Simulation summary

With transition-state theory with Eckart tunneling on r²SCAN-D4//ωB97X-D3(BJ), we obtain for the gas-phase reaction SiH2I2 + CH3CH(CH3)OH → SiHI2OCH(CH3)2 + H2 (remark: the same calculation in ωB97M-V missed its lab check on rates) a log10 k_HPL at 100 °C (k in cm³/molecule/s) of -28.4, a log10 k_HPL at 200 °C (k in cm³/molecule/s) of -25.8, a log10 k_HPL at 300 °C (k in cm³/molecule/s) of -24.1 and a log10 k_HPL at 400 °C (k in cm³/molecule/s) of -22.8.
Calculations on the gas-phase ligand exchange Ti(N(CH3)2)2Cl2 + Si2H6 → TiH(N(CH3)2)Cl2 + CH3N(CH3)SiH2SiH3 with transition-state theory with Eckart tunneling on r²SCAN-D4//ωB97X-D3(BJ) (remark: not checked against measurements) yield a log10 k_HPL at 100 °C (k in cm³/molecule/s) of -23.7, a log10 k_HPL at 200 °C (k in cm³/molecule/s) of -22.0, a log10 k_HPL at 300 °C (k in cm³/molecule/s) of -20.9 and a log10 k_HPL at 400 °C (k in cm³/molecule/s) of -20.1.
With transition-state theory with Eckart tunneling on PBE0-D3(BJ)//ωB97X-D3(BJ), we obtain for the gas-phase reaction SiBr2F2 + HF → SiBrF3 + HBr (remark: the same calculation in ωB97M-V missed its lab check on rates) a log10 k_HPL at 100 °C (k in cm³/molecule/s) of -27.3, a log10 k_HPL at 200 °C (k in cm³/molecule/s) of -24.3, a log10 k_HPL at 300 °C (k in cm³/molecule/s) of -22.3 and a log10 k_HPL at 400 °C (k in cm³/molecule/s) of -20.9.
Calculations on the gas-phase reaction AlFI2 + HI → AlI3 + HF with transition-state theory with Eckart tunneling on r²SCAN-D4//ωB97X-D3(BJ) (remark: the same calculation in ωB97M-V missed its lab check on rates) yield a log10 k_HPL at 100 °C (k in cm³/molecule/s) of -15.5, a log10 k_HPL at 200 °C (k in cm³/molecule/s) of -14.4, a log10 k_HPL at 300 °C (k in cm³/molecule/s) of -13.8 and a log10 k_HPL at 400 °C (k in cm³/molecule/s) of -13.5.
Calculations on the gas-phase reaction Hf(CH3O)(MeCp)2(CH3) + Si(NH2)4 → Hf(CH3O)(MeCp)(CH3)(NH2) + Si(NH2)3(cyclo[C(CH3)CHCHCHCH]) (second reactant: a molecular model of an amino group; surface modeled: silicon nitride) with transition-state theory with Eckart tunneling on PBE0-D3(BJ)//ωB97X-D3(BJ) (remark: not checked against measurements; another of the model's groups binds in the highest saddle, which may lie too low) yield a log10 k_HPL at 100 °C (k in cm³/molecule/s) of -33.3, a log10 k_HPL at 200 °C (k in cm³/molecule/s) of -29.9, a log10 k_HPL at 300 °C (k in cm³/molecule/s) of -27.7 and a log10 k_HPL at 400 °C (k in cm³/molecule/s) of -26.1.
With transition-state theory with Eckart tunneling on PW6B95-D3(BJ)//ωB97X-D3(BJ), we obtain for the gas-phase abstraction Rh(MeCp)(chd) + Br → Rh(cyclo[CH2CHCHCHCHCH])(MeCp) + HBr (chd: 1,3-cyclohexadiene) (remark: not checked against measurements; overstated, as the saddle lies below the reactants) a log10 k_HPL at 100 °C (k in cm³/molecule/s) of -9.6, a log10 k_HPL at 200 °C (k in cm³/molecule/s) of -9.7, a log10 k_HPL at 300 °C (k in cm³/molecule/s) of -9.9 and a log10 k_HPL at 400 °C (k in cm³/molecule/s) of -10.1.
With transition-state theory with Eckart tunneling on r²SCAN-D4//ωB97X-D3(BJ), we obtain for the gas-phase protolysis MoBr4 + HCOOH → Mo(HCOO)Br3 + HBr (remark: the same calculation in ωB97M-V missed its lab check on rates) a log10 k_HPL at 100 °C (k in cm³/molecule/s) of -19.0, a log10 k_HPL at 200 °C (k in cm³/molecule/s) of -17.8, a log10 k_HPL at 300 °C (k in cm³/molecule/s) of -17.0 and a log10 k_HPL at 400 °C (k in cm³/molecule/s) of -16.4.
With transition-state theory with Eckart tunneling on PBE0-D3(BJ)//ωB97X-D3(BJ), we obtain for the gas-phase protolysis MoHCl3 + H2 → MoH2Cl2 + HCl (remark: the same calculation in ωB97M-V missed its lab check on rates) a log10 k_HPL at 100 °C (k in cm³/molecule/s) of -28.3, a log10 k_HPL at 200 °C (k in cm³/molecule/s) of -24.7, a log10 k_HPL at 300 °C (k in cm³/molecule/s) of -22.3 and a log10 k_HPL at 400 °C (k in cm³/molecule/s) of -20.7.
With transition-state theory with Eckart tunneling on ωB97M-V//ωB97X-D3(BJ), we obtain for the exchange reaction Ti(CH3)Cl3(g) + AlCl3(g) → TiCl4(g) + Al(CH3)Cl2(g) (remark: not checked against measurements; overstated, as the saddle lies below the reactants) a log10 k_HPL at 100 °C (k in cm³/molecule/s) of -15.3, a log10 k_HPL at 200 °C (k in cm³/molecule/s) of -15.3, a log10 k_HPL at 300 °C (k in cm³/molecule/s) of -15.2 and a log10 k_HPL at 400 °C (k in cm³/molecule/s) of -15.1.
With transition-state theory with Eckart tunneling on PW6B95-D3(BJ)//ωB97X-D3(BJ), we obtain for the gas-phase reaction RuCp2 + Si(NH2)4 → Ru(NH2)Cp + Si(NH2)3(cyclo[CHCHCHCHCH]) (second reactant: a molecular model of an amino group; surface modeled: silicon nitride) (remark: not checked against measurements; in ωB97M-V at 300 °C it's limited by the products' separation, so only an upper bound; a second search found a slower path, over a saddle) a log10 k_HPL at 100 °C (k in cm³/molecule/s) of -54.6, a log10 k_HPL at 200 °C (k in cm³/molecule/s) of -44.3, a log10 k_HPL at 300 °C (k in cm³/molecule/s) of -37.7 and a log10 k_HPL at 400 °C (k in cm³/molecule/s) of -33.8.
Calculations on the gas-phase reaction Ti(CH3O)2Br2 + CH3OH → Ti(CH3O)3Br + HBr with transition-state theory with Eckart tunneling on ωB97M-V//ωB97X-D3(BJ) (remark: this method missed its lab check on rates) yield a log10 k_HPL at 100 °C (k in cm³/molecule/s) of -15.6, a log10 k_HPL at 200 °C (k in cm³/molecule/s) of -15.4, a log10 k_HPL at 300 °C (k in cm³/molecule/s) of -15.3 and a log10 k_HPL at 400 °C (k in cm³/molecule/s) of -15.2.
With transition-state theory with Eckart tunneling on PW6B95-D3(BJ)//ωB97X-D3(BJ), we obtain for the gas-phase silylation WH2Cp2 + Si2Cl6 → WH(SiCl3)Cp2 + SiHCl3 (remark: not checked against measurements; part of the path wasn't followed, so the barrier may be higher) a log10 k_HPL at 100 °C (k in cm³/molecule/s) of -24.6, a log10 k_HPL at 200 °C (k in cm³/molecule/s) of -22.8, a log10 k_HPL at 300 °C (k in cm³/molecule/s) of -21.6 and a log10 k_HPL at 400 °C (k in cm³/molecule/s) of -20.8.